Computed values

Crystal  Symmetry  System  Theory  Remark  Result
V₈C₇  #212  interstitial H (Hᵢ)  r2SCAN  -  interstitial hydrogen binding energy 0.03 eV; relaxation volume of one H interstitial 0.1 Å^3; net spin moment change of the simulation cell after inserting one hydrogen atom 0.00 Bohr magnetons
MgHgTe₂  #160  P on the Te site (P_{Te})  a hydrogen-like model (on r2SCAN+rVV10's band mass)  a hydrogen-like estimate  acceptor ionization energy 0.04 eV; distance of the deepest charge transition level from the closer band edge 0.04 eV
BaPdBi  P-6m2  -  r2SCAN  -  magnetic moment 0.00 μB per atom
ZnCoF₆  #148  -  HSE06  -  calculated E_gap 2.51 eV
Na₂Cd(SO₄)₂  #15  -  r2SCAN+rVV10  -  magnetic moment 0.00 μB per atom
HfTe  #166  -  r2SCAN+rVV10  -  ΔH_f -0.41 eV per atom
realgar (As₄S₄)  -  Si on the As site (Si_{As})  r2SCAN+rVV10, against HSE06's band edges  -  donor energy level below the bottom of the conduction band 2.01 eV; acceptor ionization energy 1.02 eV; distance of the deepest charge transition level from the closer band edge 1.02 eV; defect luminescence band maximum 0.90 eV; classical energy barrier to non-radiative capture at the defect 0.61 eV
Mg₂In₂S₅  #156  -  r2SCAN+rVV10  -  volume per atom 22.3 Å^3/atom
NiPdTe  Pnma  -  r2SCAN  -  shear modulus 41 GPa; Young's modulus of elasticity 112 GPa
BiZr₄Te₃  #59  -  r2SCAN+D4  -  ΔH_f -0.90 eV per atom
Zn₂GeSe₄  #82  -  r2SCAN+rVV10  -  magnetic moment 0.00 μB per atom
BaSrO₂  #166  -  r2SCAN  -  density 5.57 g/cm3; energy above the convex hull of competing phases 23 meV/atom; cohesive energy E_c 5.22 eV per atom